HSE06 ΔSCF on r2SCAN geometries predicts that an O atom (neighbours Ga at 1.82 Å (which has 4 O), Ga at 1.90 Å (5 O), Ga at 1.96 Å (5 O); 2.24 Å from the defect) at an O vacancy holding one H (charge +1; as H on metal; the missing O was bonded to 1 In and 3 Ga; nearest metals Ga at 1.9 Å, Ga at 2.1 Å, Ga at 2.5 Å, In at 2.5 Å and Ga at 3.2 Å) in amorphous phase of In-Ga-Zn-O with 1:4:1 cation stoichiometry (remark: not checked against measurements; a learned potential made the glass; without the cell's charged background, about 0.2 eV higher per unit of positive charge) has an O 1s core-level binding energy shift relative to the O average in the defect-free film of 0.18 eV.

r2SCAN ΔSCF on r2SCAN+rVV10 geometries gives a C atom (in C16H41HfN4; bonded to 2 H, N and C; one of 8 alike) of reacted Hf(NEt2)4 (turned into C16H41HfN4 (with H from the slab, on O)) on Si(100)-(2×1), with one OH and one H on each dimer, and every OH on the same side of the row (coverage 0.42 per nm²) (remark: not checked against measurements; the surface is metastable, as it has a lower form; other products may be lower) a core-level C 1s binding-energy shift (relative to C bonded to 2 H, N and C in gaseous Hf(NEt2)4, a mean over 8 such atoms) of -0.69 eV, an initial-state part of the C 1s shift (relative to C bonded to 2 H, N and C in gaseous Hf(NEt2)4, a mean over 8 such atoms) of 0.29 eV and a final-state (screening) part of the C 1s shift (relative to C bonded to 2 H, N and C in gaseous Hf(NEt2)4, a mean over 8 such atoms) of -0.98 eV.

HSE06 on r2SCAN geometries gives Pb replacing Ge at the 90° Lomer dislocation in Ge [Fd3̄m, #227] (Burgers vector 1/2⟨110⟩, line along ⟨110⟩, glide plane (001), core structure: 5/7 ring, one defect per 16.1 Å of line) (remark: the same calculation in r2SCAN missed its lab check in Si; an electronic state is unsure; the crystal between the cell's cores is strongly sheared) a defect–dislocation interaction energy, attraction counted as positive, Fermi energy 0.05 eV above the valence band edge of 0.96 eV and a defect–dislocation interaction energy, attraction counted as positive, Fermi energy 0.14 eV above the valence band edge of 0.96 eV.

r2SCAN meta-GGA predicts that zinc diffusion by exchange with a vacancy in CNb [Fm3̄m, #225] (on C's site, paired with a vacancy of C) has a Q_Bader(Zn), lowest-energy state of -0.73 e, a m_Zn, lowest-energy state of 0 μB, a relaxation volume in the lowest-energy state of 9.5 Å^3, a closest Zn-Nb contact in the lowest-energy structure of 2.44 Å and a closest Zn-C contact in the lowest-energy structure of 3.17 Å.

r2SCAN+rVV10 gives the reaction O-Zr(MeCp)2(OMe)* + H2O → O-Zr(MeCp)2(OH)* + MeOH (co-reactant's ligand exchange; following O-H* + Zr(MeCp)2Me(OMe) → O-Zr(MeCp)2(OMe)* + CH4; the grafted Zr is bonded to one O of the surface) on α-cristobalite SiO2(101) with 4.9 single silanols per nm² (1.63 nm² cell) a ΔZPE‡ relative to the adsorbed pre-reaction complex of -0.08 eV, a ZPE correction to the TS energy (relative to separated reactants) of 0.02 eV, a ZPE correction to E_ads (before reaction) of 0.11 eV and a vibrational zero-point energy of the separated products relative to the separated reactants of 0.06 eV.

r2SCAN+rVV10 gives the reaction As(CH3)3(g) → As(CH3)2* + CH3* (dissociative adsorption; As(CH3)2 goes to the As atom and CH3 to the Ga atom) at two bonded surface atoms (bare Ga and bare As) on clean GaAs(110) (1.35 nm² cell) an As-As internuclear distance across the new bond in the optimized product structure of 2.45 Å and a C-Ga bond length of the newly formed bond in the product of 1.98 Å.

HSE06 on r2SCAN geometries gives ZnSe:I (F-43m, [I] = 1.4×10²¹ cm⁻³, 6.25% of the Se sublattice) (periodic array of neutral dopants, at the undoped r2SCAN lattice, no spin-orbit coupling) (remark: not checked against measurements) a v_doped/v_undoped (band velocity at the Fermi surface, supercell folding corrected) of 1.02, an unfolded spectral weight at the Fermi level of 95 %, a relative I weight in the band's Fermi-surface states of 2.3 % and a replaced-atom character of the undoped band at the Fermi surface of 2.7 %.

transition-state theory with Eckart tunneling on PW6B95-D3(BJ)//ωB97X-D3(BJ) predicts that the protonolysis reaction Ga(CH₃)₃(g) + HBr(g) → Ga(CH₃)₂Br(g) + CH₄(g) (remark: the same calculation in ωB97M-V missed its lab check on rates) has a log10(k∞/cm³ molecule⁻¹ s⁻¹) at 100 °C of -14.9, a log10(k∞/cm³ molecule⁻¹ s⁻¹) at 200 °C of -14.5, a log10(k∞/cm³ molecule⁻¹ s⁻¹) at 300 °C of -14.2 and a log10(k∞/cm³ molecule⁻¹ s⁻¹) at 400 °C of -14.0.

HSE06 hybrid DFT gives the complex formed by a fluorine-on-oxygen substitution and a fluorine-on-oxygen substitution in HfO₂ [Pca2₁, #29] (charge +1, spin 1/2, on the O site with 3 Hf at a mean 2.10 Å and the O site with 3 Hf at a mean 2.10 Å, about C1 symmetry, nucleus: F with 3 Hf at 2.14 to 2.31 Å, part of the defect, 2.31 Å from the atom with the most spin) (remark: this charge is never the stable one; the electron may be partly the host's own) a net unpaired spin inside the atomic Voronoi polyhedron of 0.072 electrons, a net s-electron spin within the atom's projector augmented-wave sphere of 0.002 electrons and a site-projected net spin of p character (PAW sphere) of 0.012 electrons.

r2SCAN meta-GGA gives cleavage on the (110) plane of SrO [Fm-3m] (cut between atomic planes 1.82 Å apart, with Sr and O outermost on both sides) a normal traction Tn at rigid opening δ = 1.05 Å of 15.0 GPa, a normal traction Tn at rigid opening δ = 1.4 Å of 11.8 GPa, a normal traction Tn at rigid opening δ = 1.9 Å of 7.50 GPa, a normal traction Tn at rigid opening δ = 2.6 Å of 3.56 GPa and a normal traction Tn at rigid opening δ = 3.6 Å of 1.13 GPa.

RPBE on r2SCAN geometries gives Li on Ti's site in RuTi [Pm-3m] (rich limits set by the pure elements or spontaneous vacancies, ignoring other compounds) (remark: not checked against measurements; may not be converged with the cell's size) a dissolution energy of Li from bulk Li (Ru-rich) of -0.07 eV and a dissolution energy of Li from bulk Li (Ti-rich) of 1.41 eV.

PBE0-D3(BJ)//ωB97X-D3(BJ) gives the oxidative addition Pt(CH₃)₂(g) + GeH₄(g) → PtH(GeH₃)(CH₃)₂(g) (remark: the same calculation in ωB97M-V missed its lab check on transition metals' reaction enthalpies; a species has a lower, rearranged form; the bond is only partly broken in the product) an enthalpy change from reactants to products at 298 K of -83.0 kJ/mol.